Calculated properties

Task: estimate the a dielectric-dependent hybrid + SOC result for PbTiO3/NaSbO3 on NdGaO3(001) (remark: this method failed a lab check: barrier for electrons).
Answer: electron barrier from the first layer into the second -0.911 eV

Task: estimate the HSE06 + SOC result for the junction between GaP0.3125Sb0.6875 and In0.0625Al0.9375P, strained to In0.081Ga0.919As (001).
Answer: electron barrier from the first layer into the second -0.510 eV, hole barrier from the first layer into the second 1.54 eV, computed first layer's gap 0.816 eV and computed second layer's gap 1.85 eV

Q: What does HSE06 + SOC give for the junction between In0.8125Ga0.1875As0.6875P0.3125 and In0.3125Al0.6875As, strained to InP (001)?
A: The electron barrier from the first layer into the second is 0.764 eV, the hole barrier from the first layer into the second is 0.217 eV, the computed first layer's gap is 0.728 eV and the computed second layer's gap is 1.71 eV.

Task: estimate the HSE06 + SOC result for the junction between Ge and Si, strained to Si (001).
Answer: electron barrier from the first layer into the second -0.392 eV, hole barrier from the first layer into the second 1.06 eV, computed first layer's gap 0.455 eV and computed second layer's gap 1.12 eV
Measurements on the interface of Si with Ge find a conduction band offset of 0.12 eV (Si's edge is the higher, 298 K, n-n heterojunction, Ge grown on cleaved Si, capacitance-voltage) and a valence band offset of 0.39 eV (Ge's edge is the higher, (001) face, Ge deposited by CVD on (001) Si, probably not pseudomorphic, reverse-bias capacitance).

Task: estimate the HSE06 + SOC result for the junction between In0.3125Ga0.6875Sb and AlSb, strained to In0.125Al0.875Sb (001).
Answer: electron barrier from the first layer into the second 0.690 eV, hole barrier from the first layer into the second 0.474 eV, computed first layer's gap 0.299 eV and computed second layer's gap 1.46 eV

Task: estimate the HSE06 + SOC result for the junction between Si0.40625Ge0.59375 and Si0.3125Ge0.6875, strained to Si (001).
Answer: electron barrier from the first layer into the second 0.0348 eV, hole barrier from the first layer into the second -0.0973 eV, computed first layer's gap 0.713 eV and computed second layer's gap 0.651 eV

Task: estimate the HSE06 + SOC result for the junction between GaAs0.5Sb0.5 and In0.1875Al0.8125As, strained to In0.15Ga0.85As (001).
Answer: electron barrier from the first layer into the second 0.0692 eV, hole barrier from the first layer into the second 1.04 eV, computed first layer's gap 0.844 eV and computed second layer's gap 1.95 eV

Q: What does HSE06 + SOC give for In0.8125Ga0.1875As/AlAs0.375Sb0.625 on In0.75Al0.25As(001)?
A: The electron barrier from the first layer into the second is 1.10 eV, the hole barrier from the first layer into the second is -0.0175 eV, the computed first layer's gap is 0.406 eV and the computed second layer's gap is 1.48 eV.

Q: What does HSE06 + SOC give for the junction between Si0.8125Ge0.1875 and Si, strained to Si (110)?
A: The electron barrier from the first layer into the second is -0.0391 eV, the hole barrier from the first layer into the second is 0.207 eV, the computed first layer's gap is 0.955 eV and the computed second layer's gap is 1.12 eV.

Task: estimate the HSE06 + SOC result for the junction between In0.8125Al0.1875As and Al0.75Ga0.25As0.25Sb0.75, strained to In0.875Al0.125As (001).
Answer: electron barrier from the first layer into the second 1.05 eV, hole barrier from the first layer into the second -0.284 eV, computed first layer's gap 0.676 eV and computed second layer's gap 1.44 eV

Task: estimate the HSE06 + SOC result for the junction between In0.5Ga0.5As0.5P0.5 and AlAs0.75P0.25, strained to GaAs (001).
Answer: electron barrier from the first layer into the second 0.0896 eV, hole barrier from the first layer into the second 0.531 eV, computed first layer's gap 1.32 eV and computed second layer's gap 1.94 eV

Task: estimate the HSE06 + SOC result for the junction between In0.4375Ga0.5625As0.4375Sb0.5625 and In0.5Al0.5As0.5Sb0.5, strained to InAs (001).
Answer: electron barrier from the first layer into the second 0.445 eV, hole barrier from the first layer into the second 0.290 eV, computed first layer's gap 0.307 eV and computed second layer's gap 1.04 eV

Q: What does HSE06 + SOC give for In0.5625Ga0.4375As/In0.5625Al0.25Ga0.1875As on InP(001)?
A: The electron barrier from the first layer into the second is 0.240 eV, the hole barrier from the first layer into the second is 0.141 eV, the computed first layer's gap is 0.601 eV and the computed second layer's gap is 0.981 eV.

Task: estimate the HSE06 + SOC result for the junction between In0.125Ga0.875Sb and AlAs0.5Sb0.5, strained to GaSb (001).
Answer: electron barrier from the first layer into the second 0.207 eV, hole barrier from the first layer into the second 0.660 eV and computed second layer's gap 1.32 eV

Q: What does HSE06 + SOC give for the junction between Ge and GaAs0.875Sb0.125, strained to GaAs (110) (remark: this method failed a lab check: barrier for electrons)?
A: The electron barrier from the first layer into the second is -0.00355 eV.

Q: What does HSE06 + SOC give for the junction between InAs and In0.625Al0.375Sb, strained to InAs0.8Sb0.2 (001)?
A: The electron barrier from the first layer into the second is 1.19 eV, the hole barrier from the first layer into the second is -0.523 eV, the computed first layer's gap is 0.161 eV and the computed second layer's gap is 0.823 eV.